wurtzite AlN with 16.7% Mg and 16.7% Hf on the cation sublattice ((0001) epitaxial film, 0% biaxial strain, alloy modeled by one Al32Mg8Hf8N48 SQS) was studied in r²SCAN (remark: not checked against measurements), where its static permittivity perpendicular to c (at fixed strain) equals 8.92 and its static permittivity along c (at fixed strain) equals 11.90.
Within HSE06 ΔSCF on r²SCAN geometries, an O atom (neighbours Zn at 2.03 Å (which has 4 O), Zn at 2.06 Å (4 O), Zn at 2.11 Å (5 O), In at 2.38 Å (6 O)) in amorphous In-Zn oxide (In:Zn = 1:2) (defect-free, quenched sample 1) (remark: not checked against measurements; a learned potential made the glass) is found to have a core-level O 1s binding-energy shift (relative to its element's mean in the defect-free film) of 0.08 eV.
Within LAK on r²SCAN geometries, an O atom (bonded to 3 In and 1 Zn; 3.46 Å from the defect) at an O vacancy (charge 0; the missing O was bonded to 1 In and 2 Ga; nearest metals In at 1.5 Å, Ga at 1.7 Å, Ga at 2.8 Å, Zn at 3.2 Å and Zn at 3.3 Å) in amorphous phase of In-Ga-Zn-O with 2:1:1 cation stoichiometry (remark: such values missed their lab check; a learned potential made the glass) is found to have a quadrupole coupling C_Q of ¹⁷O of 1.09 MHz.
gaseous IrCp⁺ (doublet, cation of: (cyclopentadienyl)iridium) was studied in ωB97X-D3(BJ), where its Hirshfeld charge on the Ir atom equals 0.52 e, its Hirshfeld charge on the cyclopentadienyl ligand equals 0.48 e, its Hirshfeld spin population on the Ir atom equals 0.74 and its Hirshfeld spin population on the cyclopentadienyl ligand equals 0.26.